Zr₄NiCo (#97); mBEEF; E_f: -0.30 eV per atom
InGa₃P₃As (#160), -0.5% biaxial strain in the (0001) plane; DFT-PBEsol; lowest optical-branch frequency at the BZ center (negative for an imaginary mode): 41.48 cm⁻¹
NiSnO₃ (#148), -2.25% uniaxial strain along [11-20]; rigid-ion Morse (force field) (remark: without LO-TO splitting); ω_max(Γ): 767 cm⁻¹
Rb3KSe2 (P-4m2); DFT-PBEsol; zero-frequency electronic refractive index (directional average): 1.844
WSe₃ (#14); DFT-PBEsol; electronic density of states near the Fermi level (within about 0.4 eV): 0.405 states/eV per atom
CoNi₂InSb (#156); r2SCAN+rVV10; electronic density of states near the Fermi level (within about 0.2 eV): 0.724 states/eV per atom
Mg2CdZn3Se6 (P3m1); MACE-MPA-0+D3(BJ) (machine-learned potential); compression modulus: 55 GPa
W₂PtNi (#25); r2SCAN+rVV10; atomic volume: 14.2 Å³ per atom
Rb₃Sc₃Te₄Se₂ (#12); DFT-HSE06 (remark: doubtful: it includes the strain energy of another functional's geometry); mixing energy relative to RbScTe₂ and RbScSe₂ in the R-3m structure: 13.47 meV atom⁻¹
Nb₂ZrTiN₄ (#156); PET-OMAD-S (machine-learned potential); compression modulus: 267 GPa
Ca₂AsPS₆ (#146), -0.5% biaxial strain in the (0001) plane; rVV10; lowest optical-branch frequency at the BZ center (negative for an imaginary mode): 42.00 cm⁻¹
ScGaAl₂N₄ (#65), +2% biaxial strain in the (100) plane; DFT-PBEsol (remark: without LO-TO splitting); ω_max(Γ): 705 cm⁻¹
Cs₂CaCd₂Te₄ (#12); DD-PBE0; calculated direct band gap: 2.602 eV
NiSbAs (#14); DFT-PBEsol; Debye temperature from elastic constants: 317.7 K
BaPdO₃ (#12); WC; atomic volume: 14.6 Å³ per atom
KCu4P3 (R-3m); DFT-r2SCAN (remark: without LO-TO splitting); ω_max(Γ): 339 cm⁻¹
Na₂LiBi (#194); vdW-DF3-opt1; atomic volume: 26.7 Å³ per atom
CsScGeBr₆ (#149); DFT-r2SCAN; a-axis lattice constant: 7.073 angstrom; lattice parameter c: 8.183 angstrom; ρ: 3.418 g/cm^3; mean nearest-neighbour (NN) spacing: 2.785 angstrom; shortest bond length from Br to its first coordination sphere: 2.661 angstrom; distance from bromine to the furthest atom in its first coordination sphere: 2.798 angstrom
Rb₂TeO₄ (#139); DFT-r2SCAN; harmonic mean of the directional hole effective masses: 2.377 m₀
AgAuGa₂Se₄ (#82); PET-OMAD-S (machine-learned potential); atomic volume: 24.2 Å³ per atom
Cu3Si (Cmmm); WC; calculated bandgap: 0.00 eV
HfTiRu₂ (#225), -1.2% biaxial strain in the (001) plane; DFT-HSE06; calculated bandgap: 0.00 eV
α-PtO₂ (#164); SCAN+rVV10; atomic volume: 11.3 Å³ per atom
Co5As (Cmmm); rev-vdW-DF2; electronic density of states near the Fermi level (within about 0.2 eV): 1.051 states/eV per atom; spin polarisation near the Fermi level: -32.18 %; largest single-site spin moment (m_max): 1.365 μ_B
Sn₃S₂Se₄ (#156), -0.5% uniaxial strain along [0001]; rVV10; atomic volume: 25.8 Å³ per atom
PdCd2Au (Fmmm); DFT-HSE06 (remark: doubtful: it relaxed to a cell whose proportions differ from the given one's by over 8%); atomic volume: 18.0 Å³ per atom
Cd4MgBeS2Se4 (Cm); optB86b-vdW (remark: doubtful: it includes the strain energy of another functional's geometry); E_f: -0.75 eV per atom
Mg3CdO4 (Pmmm), -0.75% uniaxial strain along [100]; DFT-r2SCAN; a-axis lattice constant: 3.037 angstrom; length of lattice vector b: 4.391 angstrom; lattice parameter c: 6.212 angstrom; ρ: 4.997 g/cm^3; mean nearest-neighbour (NN) spacing: 2.118 angstrom; shortest bond length from Mg to its first coordination sphere: 2.057 angstrom
B₂CSe (#122); DFT-r2SCAN; ρ: 4.742 g/cm^3; mean nearest-neighbour (NN) spacing: 1.775 angstrom; a-axis lattice constant: 4.322 angstrom; lattice parameter c: 8.443 angstrom; Se-site bond length averaged over the 4 nearest neighbours: 2.094 angstrom
ScAlN₂ (#123), at 8 GPa; DFT-PBEsol; atomic volume: 9.6 Å³ per atom
Nb3Mn2Pd (P4/mmm); DFT-r2SCAN; lowest optical-branch frequency at the BZ center (negative for an imaginary mode): 73.33 cm⁻¹
Mn6Ga2SnSi3 (Cmmm); DFT-r2SCAN (remark: doubtful: it relaxed to a cell whose proportions differ from the given one's by over 8%); atomic volume: 13.7 Å³ per atom